First-principles data

Formula  Symmetry  System  Method  Remark  Result
Ca3Al2Ge3O12  Ia-3d  -  r²SCAN  -  bulk modulus B 155 GPa
Bi2(SeO3)2(SeO4)  C2/c, monoclinic  (100) facet  r²SCAN  -  γ_surf 0.4 J/m²
Sc3S2  R-3m, rhombohedral  -  r²SCAN  the magnetic order is undecided  maximum local magnetic moment 0.31 μB; magnetization 0.00 T; abs((N_↑ − N_↓)/(N_↑ + N_↓)) at E_F 0.00 %; energy advantage of parallel spin alignment over the best alternative arrangement -2 meV per magnetic atom
Si2Se  Cmcm, orthorhombic  -  r²SCAN  -  V/N 24 A^3/atom